DFT results

Zn3V2O8 [R-3m] by r2SCAN -> CBM effective mass 3.62 m_0
LaYAsSb [R3m], neutral Sb interstitial, 28-atom cell by HSE06 -> mean density of states in a window of roughly ±0.4 eV centred on E_F 0.189 states/eV per atom